Simulation summary

PBEsol ΔSCF on r²SCAN geometries run on HfO₂/SiO₂ (both amorphous) between (001)-oriented TiN electrodes with O added at an areal density of 1.7 nm⁻², Ti atom (bonded to 6 N at 1.88 to 2.41 Å; bonded to the added N; 0.3 Å outside the electrode's outer plane against the amorphous HfO2) at interstitial N (2.1 Å into the amorphous HfO2 from the electrode's outer plane) in a stack (remark: atoms' shifts narrowly missed their lab check; one small model of the interface; includes a wider rearrangement of the stack) finished: core-level Ti 2p binding-energy shift (relative to the same atom without the defect) = 0.57 eV, initial-state part of the Ti 2p shift (relative to the same atom without the defect) = 0.21 eV, final-state (screening) part of the Ti 2p shift (relative to the same atom without the defect) = 0.36 eV